Calculated properties

Measurements on undoped ZnGeP2 (chalcopyrite, I-42d) find a band gap of 2.2 eV (0 K, direct). According to DFT (LDA), Zn-site Se in chalcopyrite-type ZGP (on 1 of 8 sublattice sites) has a calculated widest gap in the density of states around E_F of 0.733 eV and a calculated E_LUMO − E_HOMO of 0.733 eV.
At the MACE-MPA-0 (machine-learned potential) level, a neutral Sc-on-Ge antisite defect in orthorhombic Fe4Sc3Ge2Si2 [Immm] (relative to the pure elements, supercell of 33 atoms) (remark: not the ground state) shows a formation energy of 2.20 eV.
At the DFT-r2SCAN level, trigonal Mo5Nb4 [P-3m1] shows an a-axis length of 4.524 Å and a unit-cell edge length c of 8.419 Å.
According to HSE12, Fe-site Co in monoclinic FeCuI4 [C2] (on 1 of 6 sublattice sites) has a calculated widest gap in the density of states around E_F of 1.333 eV, a total magnetic moment per cell of 1 μB and a largest single-site spin moment (m_max) of 3.890 μB.
At the DFT-HSE06 level, the (010) surface of Ti2VSi2Ge [Cmmm] (4.3 Å film) (remark: doubtful: it includes the strain energy of another functional's geometry) shows a surface energy γ of 1.12 J/m².
According to DFT-HSE06, a neutral Sc interstitial in rhombohedral ScY3Ca4Te8 [R-3m] (relative to the pure elements, supercell of 32 atoms) (remark: doubtful: it includes the strain energy of another functional's geometry) has a formation energy of 2.79 eV.
According to MS-B86bl, orthorhombic PtTaSe5 [Cmcm] has a density of states N(E) averaged over approximately E_F ± 0.4 eV of 0.259 states/eV per atom.
At the DFT-PBEsol level, the (110) surface of CsRb4Br5 [I4/mmm] (6.9 Å film) shows a surface energy γ of 0.10 J/m².
According to revM11, Cd3Zn4S4Se3 [R3m] has a calculated widest gap in the density of states around E_F of 6.571 eV and a calculated E_LUMO − E_HOMO of 6.571 eV.
According to PET-MAD-S 1.6 (machine-learned potential), a (100) slab of tetragonal WFr2OCl5 [I4mm] (slab thickness = 3.6 Å) has a surface energy γ of 0.22 J/m².
At the DFT-HSE06 level, orthorhombic Zn2AgY5 [Fmmm] shows a density of states N(E) averaged over approximately E_F ± 0.4 eV of 0.828 states/eV per atom.
At the DFT-HSE06 level, monoclinic GaZr2Hf2Si [C2] shows an atomic volume of 19.6 Å³ per atom.